formula  symmetry  theory  remark  E_mix (ref. Sr4Bi2S and Ba4Bi2S, both I4/mmm) [meV atom⁻¹]
Ba3SrBi2S  Immm, #71  DFT (PBEsol)  doubtful: the cell and its end members may not have kept one structure  -30.72